Computed values

Within r2SCAN+rVV10, K2AgTaS4 (space group Fddd, No. 70) is found to have an effective mass of electrons of 2.10 m_0.
Within r²SCAN, Ra2SrF6 (space group Immm) is found to have an effective mass of electrons of 0.46 m_0.
C15H12Br2N2 (space group P-1, No. 2) was studied in r2SCAN+rVV10, where its effective mass of electrons equals 2.90 m_0.
BaCaZnSb2 (space group Cmc21) was studied in r2SCAN+rVV10, where its effective mass of electrons equals 0.29 m_0.
Gd3NbO7 (space group P-1) was studied in r²SCAN, where its effective mass of electrons equals 2.10 m_0.
Within r2SCAN+rVV10, SnH2F2 (space group P21, No. 4) is found to have an effective mass of electrons of 0.69 m_0.
Within r2SCAN+rVV10, Sr2GeI6 (space group R-3m, No. 166) is found to have an effective mass of electrons of 0.43 m_0.
VB2O4 (space group C2/c) was studied in r2SCAN+U, where its effective mass of electrons equals 5.00 m_0.
Within r²SCAN, Ca2AlRuO6 (space group P4/mmm) is found to have an effective mass of electrons of 1.90 m_0.
Within r²SCAN, elpasolite Rb2KScF6 is found to have an effective mass of electrons of 0.54 m_0.
Within r2SCAN+rVV10, C12H10AgN3O5 (space group C2, No. 5) is found to have an effective mass of electrons of 5.70 m_0.
AcSc(PO4)2 (space group P-3m1, No. 164) was studied in r²SCAN, where its effective mass of electrons equals 1.20 m_0.
Within r²SCAN, CaTeO4 (space group I41/a) is found to have an effective mass of electrons of 0.49 m_0.
AlSBr (space group C2/m) was studied in r2SCAN+rVV10, where its effective mass of electrons equals 0.54 m_0.
K2Ag2SnSe4 (space group P2/c, No. 13) was studied in r2SCAN+rVV10, where its effective mass of electrons equals 0.24 m_0.
KAsBr4 (space group C2/c, No. 15) was studied in r2SCAN+rVV10, where its effective mass of electrons equals 1.50 m_0.